At the r2SCAN+rVV10 level, triclinic C₄H₂₂Cl₃O₁₀Pr (P1̄) shows a formation energy of -1.04 eV per atom.

According to r²SCAN, triclinic Ba₂Cr₅S₁₀ (P1̄) has a formation energy of -1.35 eV per atom.